Calculated properties

At the r2SCAN level, PbK4O4 [P-1, No. 2] shows a gap slope with pressure of 25.4 meV/GPa, a computed gap slope with log volume of -0.88 eV, a computed least direct gap slope with log volume of -1.00 eV and a hydrostatic bulk modulus of 34.5 GPa. According to r2SCAN+rVV10, CrPS3 [Pnma, No. 62] has a gap slope with pressure of -20.0 meV/GPa, a computed gap slope with log volume of 0.45 eV, a computed least direct gap slope with log volume of 0.34 eV, a log moment slope with log volume of 0.13 and a hydrostatic bulk modulus of 22.6 GPa. According to r2SCAN+rVV10, Nb2Tl5S4Br9 [Immm, No. 71] has a gap slope with pressure of -81.2 meV/GPa, a computed gap slope with log volume of 1.93 eV, a computed least direct gap slope with log volume of 1.93 eV and a hydrostatic bulk modulus of 23.8 GPa. According to r2SCAN, beta-mercury tetraborate has a gap slope with pressure of 34.6 meV/GPa, a computed gap slope with log volume of -4.97 eV, a computed least direct gap slope with log volume of -6.62 eV and a hydrostatic bulk modulus of 143 GPa. At the r2SCAN level, Tb4N2Se3 [C2/m, No. 12] (remark: 4f levels left out) shows a gap slope with pressure of -49.6 meV/GPa, a computed gap slope with log volume of 3.53 eV, a computed least direct gap slope with log volume of 3.75 eV and a hydrostatic bulk modulus of 71.2 GPa. According to r2SCAN, NaLi3GeO4 [I41/a] has a gap slope with pressure of 50.3 meV/GPa, a computed gap slope with log volume of -3.26 eV, a computed least direct gap slope with log volume of -3.26 eV and a hydrostatic bulk modulus of 64.9 GPa. At the r2SCAN level, Sr2CN2F2 [P-3m1, No. 164] shows a gap slope with pressure of 51.0 meV/GPa, a computed gap slope with log volume of -3.40 eV, a computed least direct gap slope with log volume of -3.40 eV and a hydrostatic bulk modulus of 66.6 GPa. At the r2SCAN level, Zn2Ge3O8 [C2/m, No. 12] shows a gap slope with pressure of 43.8 meV/GPa, a computed gap slope with log volume of -7.36 eV, a computed least direct gap slope with log volume of -7.31 eV and a hydrostatic bulk modulus of 168 GPa. At the r2SCAN+U level, Ti2MnMgO6 [R3, No. 146] shows a gap slope with pressure of -20.0 meV/GPa, a computed gap slope with log volume of 3.47 eV, a computed least direct gap slope with log volume of 3.45 eV, a log moment slope with log volume of 0.08 and a hydrostatic bulk modulus of 174 GPa. According to r2SCAN+rVV10, AgCsCl2 [Cmcm, No. 63] has a gap slope with pressure of 24.9 meV/GPa, a computed gap slope with log volume of -0.63 eV, a computed least direct gap slope with log volume of -1.92 eV and a hydrostatic bulk modulus of 25.5 GPa. According to r2SCAN, CaSnWO6 [P-31c] has a gap slope with pressure of 7.5 meV/GPa, a computed gap slope with log volume of -0.70 eV, a computed least direct gap slope with log volume of -1.01 eV and a hydrostatic bulk modulus of 92.8 GPa. At the r2SCAN+rVV10 level, TiP2S6 [R3, No. 146] shows a gap slope with pressure of -57.6 meV/GPa, a computed gap slope with log volume of 1.14 eV, a computed least direct gap slope with log volume of 1.02 eV and a hydrostatic bulk modulus of 19.8 GPa. According to r2SCAN+rVV10, CdDy2Te4 [Fd-3m, No. 227] (remark: 4f levels left out) has a gap slope with pressure of -38.7 meV/GPa, a computed gap slope with log volume of 1.84 eV, a computed least direct gap slope with log volume of 1.84 eV and a hydrostatic bulk modulus of 47.5 GPa. According to r2SCAN, AlInMgS4 [I-4, No. 82] has a gap slope with pressure of 100 meV/GPa, a computed gap slope with log volume of -3.88 eV, a computed least direct gap slope with log volume of -3.83 eV and a hydrostatic bulk modulus of 38.8 GPa. According to r2SCAN, VZnAsO6 [P-31c, No. 163] has a gap slope with pressure of -2.3 meV/GPa, a computed gap slope with log volume of 0.35 eV, a computed least direct gap slope with log volume of 0.85 eV and a hydrostatic bulk modulus of 151 GPa. According to r2SCAN+U, Co3AsO8 [C2/m, No. 12] has a gap slope with pressure of 10.8 meV/GPa, a computed gap slope with log volume of -1.36 eV, a computed least direct gap slope with log volume of -1.36 eV, a log moment slope with log volume of 0.99 and a hydrostatic bulk modulus of 126 GPa. According to r2SCAN+U, PbV2(P2O7)2 [P-1] has a gap slope with pressure of 0.7 meV/GPa, a computed gap slope with log volume of -0.05 eV, a log moment slope with log volume of 0.09 and a hydrostatic bulk modulus of 70.7 GPa. At the r2SCAN+rVV10 level, Nb3TeCl7 [P-3m1, No. 164] shows a gap slope with pressure of -8.1 meV/GPa, a computed gap slope with log volume of 0.20 eV, a computed least direct gap slope with log volume of 0.20 eV and a hydrostatic bulk modulus of 25.0 GPa. At the r2SCAN+rVV10 level, Bi2GeSe4 [R-3m, No. 166] shows a gap slope with pressure of -142 meV/GPa, a computed gap slope with log volume of 5.00 eV, a computed least direct gap slope with log volume of 5.00 eV and a hydrostatic bulk modulus of 35.1 GPa. According to r2SCAN, Cu3LaS3 [R-3, No. 148] has a gap slope with pressure of -9.7 meV/GPa, a computed gap slope with log volume of 0.76 eV, a computed least direct gap slope with log volume of -1.22 eV and a hydrostatic bulk modulus of 78.7 GPa. At the r2SCAN+U level, NiBi2O6 [Pnnm, No. 58] shows a gap slope with pressure of 4.5 meV/GPa, a computed gap slope with log volume of -0.44 eV, a computed least direct gap slope with log volume of -0.41 eV, a log moment slope with log volume of -0.15 and a hydrostatic bulk modulus of 97.7 GPa. According to r2SCAN, Mg2Li2Si4O11 [P-1, No. 2] has a gap slope with pressure of 37.2 meV/GPa, a computed gap slope with log volume of -2.96 eV, a computed least direct gap slope with log volume of -3.06 eV and a hydrostatic bulk modulus of 79.5 GPa. At the r2SCAN level, IrPtCa2O6 [C2/m, No. 12] shows a gap slope with pressure of -1.9 meV/GPa, a computed gap slope with log volume of 0.33 eV, a computed least direct gap slope with log volume of 0.25 eV, a log moment slope with log volume of 0.25 and a hydrostatic bulk modulus of 173 GPa. At the r2SCAN+rVV10 level, BaAg2GeSe2S2 [C2] shows a gap slope with pressure of -57.1 meV/GPa, a computed gap slope with log volume of 2.21 eV, a computed least direct gap slope with log volume of 2.21 eV and a hydrostatic bulk modulus of 38.7 GPa. According to r2SCAN+rVV10, C22H28K2O14 [P-1, No. 2] has a gap slope with pressure of -96.8 meV/GPa, a computed gap slope with log volume of 1.78 eV, a computed least direct gap slope with log volume of 1.39 eV and a hydrostatic bulk modulus of 18.4 GPa. According to r2SCAN+rVV10, Co(C10H8N2)(C2O4) [C2, No. 5] has a gap slope with pressure of -11.1 meV/GPa, a computed gap slope with log volume of 0.22 eV, a computed least direct gap slope with log volume of 0.34 eV, a log moment slope with log volume of -0.03 and a hydrostatic bulk modulus of 20.0 GPa. At the r2SCAN level, Y2GeTaN5 [Cmc2_1, No. 36] shows a gap slope with pressure of -1.8 meV/GPa, a computed gap slope with log volume of 0.31 eV, a computed least direct gap slope with log volume of 0.22 eV and a hydrostatic bulk modulus of 173 GPa. According to r2SCAN, VSrHTeO6 [P2_1/c, No. 14] has a gap slope with pressure of -26.5 meV/GPa, a computed gap slope with log volume of 1.19 eV, a computed least direct gap slope with log volume of 1.15 eV and a hydrostatic bulk modulus of 45.0 GPa. At the r2SCAN level, MgP3O9 [Cc, No. 9] shows a gap slope with pressure of 101 meV/GPa, a computed gap slope with log volume of -3.64 eV, a computed least direct gap slope with log volume of -3.72 eV, a log moment slope with log volume of 0.12 and a hydrostatic bulk modulus of 36.1 GPa. At the r2SCAN level, Sm2As4O9 [P-1] (remark: 4f levels left out) shows a gap slope with pressure of -11.5 meV/GPa, a computed gap slope with log volume of 0.35 eV, a computed least direct gap slope with log volume of 2.20 eV and a hydrostatic bulk modulus of 30.7 GPa. At the r2SCAN+rVV10 level, BaAsSe3 [P2_1/c, No. 14] shows a gap slope with pressure of -12.4 meV/GPa, a computed gap slope with log volume of 0.34 eV and a hydrostatic bulk modulus of 27.3 GPa. At the r2SCAN level, Al3LaCaO7 [P2_1, No. 4] shows a gap slope with pressure of 21.4 meV/GPa, a computed gap slope with log volume of -2.54 eV, a computed least direct gap slope with log volume of -2.43 eV and a hydrostatic bulk modulus of 119 GPa.